Computed values

Formula, Symmetry, Case, Functional, Remark, Isotropic hf interaction constant a of ⁶⁹Ga [MHz], Axial hyperfine coupling constant b of ⁶⁹Ga (with A∥ = a + 2b) [MHz]
wurtzite GaN, -, "Si_Ga-Mn_Ga associate, charge +1, spin 2, about Cs symmetry, nucleus: Ga with 4 N at 1.94 to 1.95 Å, 3.2 Å from the atom with the most spin, mean of 2 alike", DFT-HSE06, the isotropic part lacks core polarization, 16.6, 1.26
zinc-blende GaP, F-43m, "P on Ga's site, charge -1, spin 1/2, about C3v symmetry, nucleus: Ga with 4 P at 2.35 to 2.37 Å, 3.11 Å from the atom with the most spin, mean of 3 alike", DD-PBE0 on HSE06 geometries, the isotropic part lacks core polarization, -16.8, -1.36
wurtzite AlN, "P6_3mc, #186", "Ga_Al-Ca_Al associate, charge +1, spin 1, about C1 symmetry, nucleus: Ga with 4 N at 1.92 to 1.95 Å, part of the defect, 1.95 Å from the atom with the most spin", r2SCAN on HSE06 geometries, the isotropic part lacks core polarization; in a test radical the isotropic part was over 25% off the all-electron value, -41.9, 1.37
cubic GaAs, -, "point defect Hf_Ga, charge 0, spin 1/2, about D2 symmetry, nucleus: Ga with 4 As at 2.44 to 2.46 Å, 4.06 Å from the atom with the most spin, mean of 4 alike", DD-PBE0 on HSE06 geometries, the isotropic part lacks core polarization, 20.1, 0.33
monoclinic Ga2O3, -, "Li_Ga-Cl_O associate, charge 0, spin 1/2, on the Ga site with 4 O at a mean 1.84 Å and the O site with 3 Ga at a mean 1.91 Å, about C1 symmetry, nucleus: Ga with 4 O at 1.82 to 1.89 Å, 1.89 Å from the atom with the most spin", r2SCAN on HSE06 geometries, the isotropic part lacks core polarization; in a test radical the isotropic part was over 25% off the all-electron value, -77.9, 1.51